{"formula": "rhombohedral Na₃LiBr₃Cl", "sg": "R3m", "xc": "DFT (PBEsol)", "remark": "doubtful: it includes the strain energy of another functional's geometry", "mixing energy relative to Na₃LiBr₄ and Na₃LiCl₄ in the P4̄3m structure [meV atom⁻¹]": 1.727}